First-principles data

Task: estimate the PBEsol on r2SCAN geometries result for a recoiling Si atom in SiO2 (α-quartz structure, bonded to 4 O, 180-atom cell at 0 K, kicked along [0.5 0.5 -1 -0.51], 36° from pointing at a bonded neighbour, on a line that passes 0.7 Å from the O atom 3.4 Å ahead, one trajectory after a recoil of 39.1 eV) (remark: not checked against measurements).
Answer: trajectory's peak potential energy above that of the defect-free crystal 27.52 eV

Task: estimate the ωB97X-D3(BJ) result for gaseous AlMe(PH3) (name: methyl(phosphine)aluminium).
Answer: zero-point energy correction 1.635 eV

Q: What does HSE06 (partly with r2SCAN force constants) + T-matrix and Boltzmann transport give for a substitutional Cr impurity at the Si site in beta-Si$_3$N$_4$ (P6$_3$/m) (neutral defect with 2 unpaired electrons, concentration 1 × 10²⁰ cm⁻³, directionally averaged) (remark: the same calculation in r2SCAN missed its lab check; leaves out scattering by the defect's spin or reorientation; this method makes the pure crystal's conductivity far too high)?
A: The κ$_L$ (300 K, boundary MFP 20 nm) is 19.0 W/(m·K), the κ$_L$ (300 K, boundary MFP 100 nm) is 38.0 W/(m·K) and the κ$_L$ (300 K, boundary MFP 1000 nm) is 69.4 W/(m·K).

Q: What does PBE0-D3(BJ) on r2SCAN+rVV10 geometries give for the reaction Si-H + NH3 → Si-NH2 + H2 of one molecule with one Si-H bond in hydrogenated amorphous silicon carbonitride (a-SiCN:H, 21 at.% H, Si$_{46}$N$_{32}$C$_{26}$H$_{28}$ cell) (one site selected for low TS energy, d(Si–H) = 1.49 Å, attacked Si with 1 H and 3 C neighbors, leaving H with 1 Si) (remark: not checked against measurements; the glass is a bond-switching model; this glass's gap and easiest reactions may be those of defects)?
A: The encounter complex energy relative to the infinitely separated molecule and glass is -0.44 eV.

Task: estimate the ωB97M-V/SMD//B3LYP-D4 result for the cleavage of the SiH-Si bond beneath the dimer of the H-capped Si9 cage model of Si(100) by OH⁻ in water (associative pathway, 3 additional explicit waters, etchant concentration 1 mol/L) (remark: this method missed its lab check).
Answer: electronic energy of the product complex relative to the isolated reactants -118.3 kJ mol⁻¹

Q: What does DFT-r2SCAN give for a Zn atom (neighbours O at 1.93, 1.94, 1.97 and 2.33 Å; nearest metal Zn at 2.59 Å; 2.06 Å from the defect) at an O vacancy (charge +1; the missing O was bonded to 1 Ga and 3 Zn; nearest metals Ga at 1.8 Å, Zn at 2.1 Å, Zn at 2.2 Å, Zn at 2.2 Å and In at 2.9 Å) in non-crystalline In–Ga–Zn oxide with [In]:[Ga]:[Zn] = 1:1:2 (remark: a learned potential made the glass; it may ionize in a larger cell; this form is never the stable one in HSE06)?
A: The s-projected atomic spin population (PAW sphere) is 0.010 electrons, the p-orbital spin population in the atom's PAW sphere is 0.010 electrons and the d-projected spin population within the atomic PAW sphere is 0.007 electrons.

Q: What does DFT-HSE06 give for a substitutional Mn impurity at the Si site in 4H-SiC (lowest-energy configuration for each charge state) (remark: not checked against measurements)?
A: The change in defect formation energy at -1.5% volumetric strain under hydrostatic deformation, charge state +1, Fermi level at the VBM is 28 meV, the change in defect formation energy at +1.5% volumetric strain under hydrostatic deformation, charge state +1, Fermi level at the VBM is -30 meV, the formation energy at -2% (001) biaxial strain relative to the unstrained crystal, charge state +1, Fermi level at the valence band maximum is 133 meV, the formation energy at +2% (001) biaxial strain relative to the unstrained crystal, charge state +1, Fermi level at the valence band maximum is -6 meV, the change in defect formation energy at -1% strain under uniaxial stress along [100], charge state +1, Fermi level at the VBM is 79 meV and the change in defect formation energy at +1% strain under uniaxial stress along [100], charge state +1, Fermi level at the VBM is 18 meV.

Q: What does r2SCAN on r2SCAN+rVV10 geometries give for a C atom (bonded to 3 F and C) of intact adsorbed CF3COOH on uncovered (0001) face of ruthenium (coverage 0.99 × 10¹⁴ cm⁻²)?
A: The C Bader charge (ground state) is 1.83 e, the atoms-in-molecules (AIM) charge on C with the core vacancy present and its charge counted is 0.87 e and the Bader electron gain ΔN of the adsorbate in response to core ionization (overestimates the transferred charge) is 0.56.

Task: estimate the r2SCAN-D4//PBE0-D3(BJ) result for the gas-phase reaction Al(CH3)2Cp → AlCp + C2H6 (remark: not checked against measurements).
Answer: reaction enthalpy Δ$_r$H at T = 298 K 67.8 kJ mol⁻¹

Q: What does r2SCAN ΔSCF on r2SCAN+rVV10 geometries give for an O atom (bonded to Ru) of intact adsorbed RuO4 on Ir(111), with a quarter layer of O in fcc hollows (2×2) (coverage 0.98 per nm²) (remark: its lab check passed, but had no case like this; a bond of the surface opens)?
A: The O 1s XPS peak position on a Fermi-referenced binding-energy scale calibrated with one measured line is 529.21 eV.

Task: estimate the PBE0-D3(BJ)//ωB97X-D3(BJ) result for the gas-phase dissociative ionization e⁻ + InH(OMe) → In(OMe) + H⁺ + 2 e⁻ (remark: not checked against measurements).
Answer: thermochemical threshold at 0 K 14.50 eV

Task: estimate the rev-vdW-DF2//r2SCAN+rVV10 result for HfI4 adsorbed on a full inhibitor layer of (dimethylamino)trimethylsilane (bound by SiMe3(NMe2) + H* → SiC3H9* + C2H7N; 2.5 per nm²), less one molecule per cell, on a-HfO$_2$ slab with 6.7 surface OH per nm² (1.19 nm² surface unit cell) (remark: not checked against measurements; includes a rearrangement of the surface; it binds more strongly between the inhibitors; one patch of a glass that a learned potential made).
Answer: adsorption energy for molecular (undissociated) adsorption, negative if favorable -0.95 eV

Task: estimate the DFT-r2SCAN result for Ag$_2$Y (I4/mmm) (r²SCAN geometry).
Answer: average Fermi velocity 7.05 ×10⁵ m/s

Task: estimate the DFT-r2SCAN result for K_i in a-SiBCN:H (8% H) (in charge state +1, mean value across supercells) (remark: the glass is a bond-switching model).
Answer: Bader net charge q$_B$ of K at the top of the migration barrier 0.83 e, N↑ − N↓ at the saddle point of migration 0 μ_B, minimum K–neighbour separation at the saddle point of the migration path 2.45 Å and network deformation energy of the glass in the activated state of the diffusion hop -0.18 eV

Q: What does r2SCAN+rVV10//rev-vdW-DF2 give for splitting of CHCCHCHCCH* into co-products CHCCHCHC* and CH* on the (110) face of tungsten (remark: not checked against measurements)?
A: The reaction energy for separately adsorbed reactants and products is -0.24 eV.

Q: What does B2GP-PLYP-D3(BJ)//ωB97X-D3(BJ) give for the gas-phase dissociative electron attachment e⁻ + Ni(MeCp)(allyl) → Ni(MeCp)⁻ + allyl (remark: not checked against measurements; a ground state's spin is unsure)?
A: The thermochemical threshold at 0 K is 2.76 eV.